DFT results

Cs2KMoBr6 [Fm-3m] | r²SCAN+D3(BJ)-ATM | heat of formation -1.73 eV atom⁻¹
CaAgGeSi2 [I4mm] | PET-OMat-S (machine-learned potential) | heat of formation -0.12 eV atom⁻¹
Sn4S6SeTe [R3m] | TM (remark: doubtful: it includes the strain energy of another functional's geometry) | heat of formation -0.49 eV atom⁻¹
Zr4SnC2Se [P-6m2] | MACE-MPA-0 (machine-learned potential) | heat of formation -1.01 eV atom⁻¹
KHBrI [Pm] | LDA | heat of formation -1.12 eV atom⁻¹
Na2BiIO6 [Fm-3m] | r²SCAN+D4 (remark: doubtful: it includes the strain energy of another functional's geometry) | heat of formation -1.19 eV atom⁻¹
tantalum molybdenum indium carbide TaMoInC [P-6m2] | PET-MAD-S 1.6 (machine-learned potential) | heat of formation -0.28 eV atom⁻¹
platinum telluride PtTe3 [P4/mmm] | HSE (remark: doubtful: it includes the strain energy of another functional's geometry) | heat of formation 0.04 eV atom⁻¹
Na3Sr3P2Sb [P-62m] | AM05 (remark: doubtful: it includes the strain energy of another functional's geometry) | heat of formation -0.76 eV atom⁻¹
Al5N3PAs [Imm2] | rev-vdW-DF2 (remark: doubtful: it includes the strain energy of another functional's geometry) | heat of formation -0.91 eV atom⁻¹
MgCd3S3Te [Pmn21] | GGA-PBEsol | heat of formation -0.74 eV atom⁻¹
molybdenum vanadium boride MoV2B6 [P6/mmm] | PET-OMAD-S (machine-learned potential) | heat of formation -0.63 eV atom⁻¹
Na2CdHfSe2Te2 [Fmm2] | r²SCAN+D3(BJ) | heat of formation -0.98 eV atom⁻¹
cubic double perovskite Sr2AlTaO6 | vdW-DF2 | heat of formation -3.47 eV atom⁻¹
TaIr2Cu [P4/mmm] | r²SCAN | heat of formation -0.46 eV atom⁻¹
Al4PAsSb2 [R3m] | PET-OMat-S+D3(BJ) (machine-learned potential) | heat of formation -0.21 eV atom⁻¹